Computed values

r2SCAN run on CaMg2MnSe4 (#69), neutral manganese-site vacancy, 32-atom supercell finished: net magnetic moment of the simulation cell (spin only) = 3 μB, largest single-site spin moment (m_max) = 4.492 μB
EV93 run on Zn2In3, thin film exposing the (100) face, approx. thickness 11 Å, Al instead of the outermost In finished: computed energy gap = 0.00 eV
r2SCAN run on LaRuNiGa2 (#129) finished: cell parameter a = 4.408 Å, unit-cell parameter c = 9.347 Å, density = 8.013 g cm⁻³, nearest-neighbor distance averaged over all atoms = 2.575 Å, min. internuclear distance = 2.428 Å
optB86b-vdW run on MgAg2GeS4 (#82), phosphorus replacing sulfur, 1 out of 16 finished: net magnetic moment of the simulation cell (spin only) = 0.998 μB, largest single-site spin moment (m_max) = 0.216 μB
r²SCAN+D3(BJ)-ATM run on Nb2Te (#129), ultrathin sheet, 2-layer slab finished: work function Φ = 3.85 eV
HSE06 run on Sn3Ge8Si (#25), aluminum replacing germanium (site 5 of 8), 1 out of 16 finished: computed energy of the lowest unoccupied state relative to the highest occupied state = 0.000 eV
r2SCAN run on zinc blende BeS (#216), antimony replacing beryllium, 1 out of 16 (remark: doubtful: the moment doesn't fit the electron count, so bands are partly filled on this k-mesh) finished: computed widest DOS gap near the Fermi level E_F = 1.390 eV, computed energy of the lowest unoccupied state relative to the highest occupied state = 0.000 eV; vs experimental value: undoped BeS (F-43m): band gap = 5.5 eV
PBEsol run on Ba2SnTiO6 (#225) (remark: doubtful) finished: directional harmonic mean hole mass ⟨1/m_h*⟩⁻¹ = 1.098 mₑ
LDA run on Y2CuAs2, thin film exposing the (11-20) face, ~8 Å thick, indexed on the ordered crystal's axes, outermost Cu replaced by Au finished: work function Φ = 4.00 eV
r2SCAN run on Y2LuScO6 (P-6m2), (11-20) surface, 7.2 Å film finished: electron affinity = 1.50 eV
vdW-DF2 run on MgScAu2 (#194) finished: DOS within ~0.2 eV of E_F = 0.693 states/eV per atom
r²SCAN+rVV10 run on chalcopyrite CdSnAs2, tungsten replacing cadmium, 1 out of 8 (remark: doubtful: it includes the strain energy of another functional's geometry) finished: substitution energy = 2.98 eV
PBEsol run on Mn3Pt (111) surface (#221), d_slab = 4.1 Å finished: magnetic moment per atom = 0.00 Bohr magnetons per atom
PBEsol run on Mo3RuFe8 (#156), neutral iron-site vacancy (site 2 of 4), 36-atom supercell finished: DOS within ~0.4 eV of E_F = 1.195 states/eV per atom, spin polarisation near the Fermi level = 8.52 %, net magnetic moment of the simulation cell (spin only) = 21.86 μB, largest single-site spin moment (m_max) = 1.650 μB
MACE-MPA-0 (machine-learned potential) run on CuMn2Ge2 (#51), neutral copper interstitial, 30-atom cell, chemical potentials of the pure elements finished: energy of formation = 0.38 eV
PBEsol+DMFT run on Cs2TlTiBr6 (#139), selenium replacing bromine, 1 out of 18 finished: maximum PM-phase persistent d-shell moment = 1.016 μB, largest instantaneous d-shell magnetic moment = 1.477 μB